Calculated properties

orthorhombic PbBr2 / PBEsol / wavenumber of the lowest-lying optical phonon at the Brillouin zone centre (negative if imaginary): 15.95 1/cm / direction-averaged optical dielectric constant: 6.283 / directionally averaged long-wavelength refractive index: 2.507 [experimental value: refractive index = 2.53 (white light)]
MnNiO2 (Fd-3m) / PBE (remark: not the ground state) / cell volume per atom: 10.1 Å^3/atom
PtCoGeSi (P21) / PBE / cell volume per atom: 13.8 Å^3/atom
HfTaTi2Si4 (Pmmm) / LDA / DOS near E_F (about ±0.2 eV): 0.565 states/eV per atom